| Crystal | Space group | Case | Functional | Remark | Surface energy [J/m2] |
|---|---|---|---|---|---|
| Zn3Se2Te | Cc | (010) surface, 6.1 Å film | r2SCAN+D4 | - | 0.47 |
| tetragonal MnV₄W₃ | P4/mmm | (110)-oriented surface, thickness t = 6.4 Å | PET-OMat-S (machine-learned potential) | - | 2.85 |
| tetragonal Ga₂MoNb₂ | P4/mbm | (100)-oriented surface, thickness t = 10.1 Å | HSE06 | doubtful: it includes the strain energy of another functional's geometry | 2.66 |
| KScO2 | P63/mmc | (11-20) surface, 6.4 Å film | HSE12 | doubtful: it includes the strain energy of another functional's geometry | 0.95 |
| InAlP2 | I-42d | (110) surface, 4.0 Å film | PBEsol | - | 0.69 |
| rhombohedral O₃Pb₂ | R3̄ | (112̄0)-oriented surface, thickness t = 11.5 Å | LDA | doubtful: it includes the strain energy of another functional's geometry | 0.81 |
| InCu3Au4Sn4 | C2/m | (100) surface, 13.2 Å film | r²SCAN | - | 0.64 |
| CsCl-type ScZn | - | (110)-oriented surface, thickness t = 7.0 Å | HSE06 | doubtful: it includes the strain energy of another functional's geometry | 1.46 |